First-principles data

compound & symmetry & functional & remark & CBM effective mass [m0] \\
\hline
monoclinic K$_2$Tl$_3$InI$_6$ & C2 & r2SCAN+SOC & doubtful & 0.56 \\
monoclinic SnTiO$_3$ & P2$_1$/m & DFT-PBEsol & - & 3.53 \\
CsScS2 & R-3m & DFT-PBEsol & - & 0.49 \\
Mg5HgO6 & P-6m2 & DFT (LDA) & - & 0.25 \\
orthorhombic ordered Sc$_{0.6}$Al$_{0.4}$N & Immm & DFT-r2SCAN & doubtful & 0.39 \\
rhombohedral CdSiBr$_6$ & R$\bar{3}$ & r2SCAN+D3(BJ)-ATM & - & 0.34 \\
trigonal Ca$_2$SnSe$_3$ & P$\bar{3}$m1 & DFT-r2SCAN & - & 0.27 \\
trigonal ordered Mg$_{0.25}$Hg$_{0.375}$Zn$_{0.375}$S & P3m1 & DFT-r2SCAN & - & 0.17 \\
orthorhombic LiSb$_3$O$_4$Cl$_2$ & Amm2 & r2SCAN+rVV10 & - & 0.56 \\
tetragonal Ga$_4$NAs$_2$Sb & I$\bar{4}$ & DFT-HSE06 & - & 0.05 \\
Cd2AsCl & I-42d & PBEsol+D3 & - & 0.08 \\
tetragonal Tl$_2$CaGeS$_4$ & I$\bar{4}$2m & DFT (LDA) & - & 0.52 \\
LuScV2O8 & I-4m2 & r2SCAN+D3(BJ)-ATM & - & 1.13 \\
rhombohedral ordered ScSi$_{0.5}$Ge$_{0.5}$Se$_3$ & R3 & LDA+SOC & - & 1.06 \\
tetragonal KAgH$_2$F$_4$ & I422 & vdW-DF2 & - & 0.56 \\
orthorhombic ordered Ga$_2$S$_2$Te$_{0.5}$Se$_{0.5}$ & Imm2 & DFT-r2SCAN & - & 0.45 \\
Cs2RbAuC4N4 & Cc & DFT-PBEsol & - & 2.42 \\
rhombohedral Li$_4$NI & R$\bar{3}$m & DFT-r2SCAN & - & 0.39 \\
monoclinic ordered Cs$_{0.2}$Rb$_{0.2}$Li$_{0.6}$I & Cm & DFT (LDA) & - & 0.30 \\
Mo2S2SeTe & Cm & r2SCAN+D3(BJ) & doubtful & 0.65 \\
monoclinic Sn$_4$CdPbS$_2$Te$_4$ & Cm & DFT-r2SCAN & doubtful & 0.40 \\
rhombohedral Ba$_2$La$_4$S$_7$O & R3m & r2SCAN+D4 & - & 0.71 \\
tetragonal Ca$_4$GeSe$_5$ & I4 & DFT-r2SCAN & doubtful & 0.45 \\
RbLiCdSe2 & I-4m2 & DFT (LDA) & - & 0.16 \\